Formula; Functional; Remark; Distance to the nearest Ru atom (at the step's foot) [Å]; Bader charge (at the step's foot) [e]; Magnitude of its Hirshfeld spin moment (at the step's foot) [μB]
single Ru adatom at a type-A step edge (square microfacet) of Ru(0001) with every third edge atom replaced by Sn; GGA-PBEsol; "the adatom is metastable, as it's lower once it enters or rearranges the surface; functionals disagree on its spin; the added element's arrangement is assumed"; 2.45; -0.03; 0.00